DFT results

1. ZrSi2 (space group Cmcm), 0.2 at.% excess Zr: r2SCAN + transition-state theory with r2SCAN vibrations (remark: this method missed its lab check on diffusion in compounds; a lower path may exist) local Arrhenius slope −k_B ∂ln D/∂(1/T) at 300 °C for net-transport, non-tracer D of Si along c 0.37 eV, log₁₀ of the c-axis Si diffusivity for net mass transport (not the tracer diffusivity) in cm²/s at 100 °C -9.8, log₁₀ of the c-axis Si diffusivity for net mass transport (not the tracer diffusivity) in cm²/s at 300 °C -8.1, log₁₀ of the c-axis Si diffusivity for net mass transport (not the tracer diffusivity) in cm²/s at 400 °C -7.6, pre-exponential factor of the net-transport (non-tracer) diffusion coefficient of Si along the c axis 1e-05 cm²/s, c-axis diffusion activation volume of Si for net transport, not tracer diffusion 0.04 atomic volumes
2. titanium disilicide (TiSi2) (space group No. 70), stoichiometric crystal, with a the shortest axis and c the longest: PBEsol + transition-state theory with r2SCAN vibrations (remark: the same calculation in r2SCAN missed its lab check on diffusion in compounds; leaves out a mechanism that could be faster; a lower path may exist) local Arrhenius slope −k_B ∂ln D/∂(1/T) at 300 °C for net-transport, non-tracer D of Si along c 2.83 eV, log₁₀ of the c-axis Si diffusivity for net mass transport (not the tracer diffusivity) in cm²/s at 100 °C -39.1, log₁₀ of the c-axis Si diffusivity for net mass transport (not the tracer diffusivity) in cm²/s at 300 °C -25.7, log₁₀ of the c-axis Si diffusivity for net mass transport (not the tracer diffusivity) in cm²/s at 400 °C -22.0
3. dizirconium silicide (Zr2Si) (space group No. 140), 0.2 at.% excess Si: r2SCAN + transition-state theory with r2SCAN vibrations (remark: this method missed its lab check on diffusion in compounds; a lower path may exist) in-plane (basal) diffusion activation energy Q of Si at 300 °C (net atomic transport, not tracer) 3.65 eV, log10 of the mass-transport (not tracer) diffusion coefficient of Si in cm²/s at 100 °C in the basal plane -51.1, log10 of the mass-transport (not tracer) diffusion coefficient of Si in cm²/s at 300 °C in the basal plane -33.9, log10 of the mass-transport (not tracer) diffusion coefficient of Si in cm²/s at 400 °C in the basal plane -29.1, pre-exponential factor of the net-transport (non-tracer) diffusion coefficient of Si in the basal plane 0.02 cm²/s, activation volume of the non-tracer, net-transport diffusivity of Si within the ab plane 0.28 atomic volumes
4. niobium disilicide (NbSi2) (space group No. 180), stoichiometric crystal: RPBE + transition-state theory with r2SCAN vibrations (remark: the same calculation in r2SCAN missed its lab check on diffusion in compounds; a lower path may exist) local Arrhenius slope −k_B ∂ln D/∂(1/T) at 300 °C for net-transport, non-tracer D of Si along c 2.98 eV, log₁₀ of the c-axis Si diffusivity for net mass transport (not the tracer diffusivity) in cm²/s at 100 °C -41.3, log₁₀ of the c-axis Si diffusivity for net mass transport (not the tracer diffusivity) in cm²/s at 300 °C -27.3, log₁₀ of the c-axis Si diffusivity for net mass transport (not the tracer diffusivity) in cm²/s at 400 °C -23.4
5. lutetium monosilicide (LuSi) (space group No. 63), 0.2 at.% excess Si: RPBE + transition-state theory with r2SCAN vibrations (remark: the same calculation in r2SCAN missed its lab check on diffusion in compounds; a lower path may exist) diffusion activation energy Q of Si along [010] for net transport, not tracer diffusion, at 300 °C 2.28 eV, log₁₀ of the b-axis Si diffusivity for net mass transport (not the tracer diffusivity) in cm²/s at 100 °C -36.5, log₁₀ of the b-axis Si diffusivity for net mass transport (not the tracer diffusivity) in cm²/s at 300 °C -25.7, log₁₀ of the b-axis Si diffusivity for net mass transport (not the tracer diffusivity) in cm²/s at 400 °C -22.8
6. lanthanum disilicide (LaSi2) (space group No. 141), 0.2 at.% excess La: r2SCAN + transition-state theory with r2SCAN vibrations (remark: this method missed its lab check on diffusion in compounds; leaves out a mechanism that could be faster; a lower path may exist) in-plane (basal) diffusion activation energy Q of Si at 300 °C (net atomic transport, not tracer) 0.60 eV, log10 of the mass-transport (not tracer) diffusion coefficient of Si in cm²/s at 100 °C in the basal plane -12.2, log10 of the mass-transport (not tracer) diffusion coefficient of Si in cm²/s at 300 °C in the basal plane -9.4, log10 of the mass-transport (not tracer) diffusion coefficient of Si in cm²/s at 400 °C in the basal plane -8.6, pre-exponential factor of the net-transport (non-tracer) diffusion coefficient of Si in the basal plane 8e-05 cm²/s, activation volume of the non-tracer, net-transport diffusivity of Si within the ab plane -0.11 atomic volumes
7. rhodium silicide (RhSi) (space group No. 62), stoichiometric crystal: r2SCAN + transition-state theory with r2SCAN vibrations (remark: this method missed its lab check on diffusion in compounds; a lower path may exist) diffusion activation energy Q of Si along [010] for net transport, not tracer diffusion, at 300 °C 3.05 eV, log₁₀ of the b-axis Si diffusivity for net mass transport (not the tracer diffusivity) in cm²/s at 100 °C -42.6, log₁₀ of the b-axis Si diffusivity for net mass transport (not the tracer diffusivity) in cm²/s at 300 °C -28.2, log₁₀ of the b-axis Si diffusivity for net mass transport (not the tracer diffusivity) in cm²/s at 400 °C -24.2, frequency factor D_0 of the silicon net-transport diffusivity (not the tracer value), b-axis direction 0.04 cm²/s, ΔV* for Si diffusion ∥ b (net transport, not tracer) 0.85 atomic volumes
8. calcium monosilicide (CaSi) (space group No. 63), stoichiometric crystal: PBEsol + transition-state theory with r2SCAN vibrations (remark: the same calculation in r2SCAN missed its lab check on diffusion in compounds; a lower path may exist) diffusion activation energy Q of Si along [010] for net transport, not tracer diffusion, at 300 °C 2.76 eV, log₁₀ of the b-axis Si diffusivity for net mass transport (not the tracer diffusivity) in cm²/s at 100 °C -36.9, log₁₀ of the b-axis Si diffusivity for net mass transport (not the tracer diffusivity) in cm²/s at 300 °C -23.9, log₁₀ of the b-axis Si diffusivity for net mass transport (not the tracer diffusivity) in cm²/s at 400 °C -20.3
9. pentamolybdenum trisilicide (Mo5Si3) (space group No. 140), stoichiometric crystal: RPBE + transition-state theory with r2SCAN vibrations (remark: the same calculation in r2SCAN missed its lab check on diffusion in compounds; a lower path may exist) in-plane (basal) diffusion activation energy Q of Si at 300 °C (net atomic transport, not tracer) 5.13 eV, log10 of the mass-transport (not tracer) diffusion coefficient of Si in cm²/s at 100 °C in the basal plane -68.9, log10 of the mass-transport (not tracer) diffusion coefficient of Si in cm²/s at 300 °C in the basal plane -44.7, log10 of the mass-transport (not tracer) diffusion coefficient of Si in cm²/s at 400 °C in the basal plane -38.0
10. ditantalum silicide (Ta2Si) (space group No. 140), 0.2 at.% excess Ta: RPBE + transition-state theory with r2SCAN vibrations (remark: the same calculation in r2SCAN missed its lab check on diffusion in compounds; a lower path may exist) local Arrhenius slope −k_B ∂ln D/∂(1/T) at 300 °C for net-transport, non-tracer D of Si along c 1.76 eV, log₁₀ of the c-axis Si diffusivity for net mass transport (not the tracer diffusivity) in cm²/s at 100 °C -26.4, log₁₀ of the c-axis Si diffusivity for net mass transport (not the tracer diffusivity) in cm²/s at 300 °C -18.2, log₁₀ of the c-axis Si diffusivity for net mass transport (not the tracer diffusivity) in cm²/s at 400 °C -15.9
11. yttrium monosilicide (YSi) (space group No. 63), 0.2 at.% excess Y: RPBE + transition-state theory with r2SCAN vibrations (remark: the same calculation in r2SCAN missed its lab check on diffusion in compounds; a lower path may exist) diffusion activation energy Q of Si along [010] for net transport, not tracer diffusion, at 300 °C 3.79 eV, log₁₀ of the b-axis Si diffusivity for net mass transport (not the tracer diffusivity) in cm²/s at 100 °C -52.7, log₁₀ of the b-axis Si diffusivity for net mass transport (not the tracer diffusivity) in cm²/s at 300 °C -34.7, log₁₀ of the b-axis Si diffusivity for net mass transport (not the tracer diffusivity) in cm²/s at 400 °C -29.8
12. Ru2Si (space group Pnma), 0.2 at.% excess Ru: PBEsol + transition-state theory with r2SCAN vibrations (remark: the same calculation in r2SCAN missed its lab check on diffusion in compounds; a lower path may exist) diffusion activation energy Q of Si along [010] for net transport, not tracer diffusion, at 300 °C 3.69 eV, log₁₀ of the b-axis Si diffusivity for net mass transport (not the tracer diffusivity) in cm²/s at 100 °C -51.4, log₁₀ of the b-axis Si diffusivity for net mass transport (not the tracer diffusivity) in cm²/s at 300 °C -34.0, log₁₀ of the b-axis Si diffusivity for net mass transport (not the tracer diffusivity) in cm²/s at 400 °C -29.1
13. vanadium disilicide (VSi2) (space group No. 180), stoichiometric crystal: RPBE + transition-state theory with r2SCAN vibrations (remark: the same calculation in r2SCAN missed its lab check on diffusion in compounds; leaves out a mechanism that could be faster; a lower path may exist) local Arrhenius slope −k_B ∂ln D/∂(1/T) at 300 °C for net-transport, non-tracer D of Si along c 2.61 eV, log₁₀ of the c-axis Si diffusivity for net mass transport (not the tracer diffusivity) in cm²/s at 100 °C -36.4, log₁₀ of the c-axis Si diffusivity for net mass transport (not the tracer diffusivity) in cm²/s at 300 °C -24.1, log₁₀ of the c-axis Si diffusivity for net mass transport (not the tracer diffusivity) in cm²/s at 400 °C -20.7
14. Pt2Si (space group I4/mmm), 0.2 at.% excess Pt: r2SCAN + transition-state theory with r2SCAN vibrations (remark: this method missed its lab check on diffusion in compounds; a lower path may exist) local Arrhenius slope −k_B ∂ln D/∂(1/T) at 300 °C for net-transport, non-tracer D of Si along c 3.12 eV, log₁₀ of the c-axis Si diffusivity for net mass transport (not the tracer diffusivity) in cm²/s at 100 °C -43.9, log₁₀ of the c-axis Si diffusivity for net mass transport (not the tracer diffusivity) in cm²/s at 300 °C -29.1, log₁₀ of the c-axis Si diffusivity for net mass transport (not the tracer diffusivity) in cm²/s at 400 °C -25.1, pre-exponential factor of the net-transport (non-tracer) diffusion coefficient of Si along the c axis 0.02 cm²/s, c-axis diffusion activation volume of Si for net transport, not tracer diffusion 0.57 atomic volumes
15. ScSi (space group Cmcm), stoichiometric crystal: r2SCAN + transition-state theory with r2SCAN vibrations (remark: this method missed its lab check on diffusion in compounds; a lower path may exist) local Arrhenius slope −k_B ∂ln D/∂(1/T) at 300 °C for net-transport, non-tracer D of Si along c 2.81 eV, log₁₀ of the c-axis Si diffusivity for net mass transport (not the tracer diffusivity) in cm²/s at 100 °C -39.2, log₁₀ of the c-axis Si diffusivity for net mass transport (not the tracer diffusivity) in cm²/s at 300 °C -26.0, log₁₀ of the c-axis Si diffusivity for net mass transport (not the tracer diffusivity) in cm²/s at 400 °C -22.3, pre-exponential factor of the net-transport (non-tracer) diffusion coefficient of Si along the c axis 0.05 cm²/s, c-axis diffusion activation volume of Si for net transport, not tracer diffusion 0.84 atomic volumes